Formula & Symmetry & System & Method & Remark & Energy of substitution [eV] \\
\hline
rhombohedral Sn2ZnMgO6 & R3, No. 146 & Bi_{Sn} defect (site 2 of 2), 1-in-8 replacement & PET-OMat-S (machine-learned potential) & - & 2.64 \\
Si & Ia-3 & Ga substituting for Si, 1 in 32 & PET-OMAD-S (machine-learned potential) & - & 0.25 \\
trigonal WZrSe2Te2 & P3m1, No. 156 & Ga_{Zr} defect, 1-in-4 replacement & rev-vdW-DF2 & - & 1.91 \\
TaNbP2 & Imm2 & Ge substituting for P (next to 4 Nb and 2 Ta), 1 in 18 & GGA-PBE & - & 1.75 \\
filled skutterudite Fe4LaP12 & - & Se_{P} defect, 1-in-24 replacement & MACE-MPA-0 (machine-learned potential) & - & 0.62 \\
trigonal SnSi5 & P3m1, No. 156 & P_{Si} defect (site 2 of 5), 1-in-20 replacement & MACE-MPA-0 (machine-learned potential) & - & 0.10 \\
cubic PbGe & F-43m, No. 216 & As_{Ge} defect, 1-in-16 replacement & rev-vdW-DF2 & - & -0.18 \\
cubic Cd3ZnO4 & P-43m, No. 215 & In_{Zn} defect, 1-in-4 replacement & GGA-PBE & doubtful & -0.50 \\
hexagonal NbMoS2Se2 & P-6m2, No. 187 & Bi_{Se} defect, 1-in-8 replacement & PET-OMat-S (machine-learned potential) & doubtful: it includes the strain energy of another functional's geometry & 1.42 \\
orthorhombic Si2SnGe & Pmm2, No. 25 & In_{Si} defect (next to 4 Sn), 1-in-12 replacement & PET-OMat-S (machine-learned potential) & - & 0.53 \\
rhombohedral AlInPSb & R3m, No. 160 & Si_{P} defect, 1-in-7 replacement & GGA-PBE & doubtful & 1.49 \\
monoclinic SnGe2Sb2Te6 & Cm, No. 8 & Bi_{Ge} defect (site 1 of 2), 1-in-6 replacement & DFT-LDA & doubtful: it includes the strain energy of another functional's geometry & 0.17 \\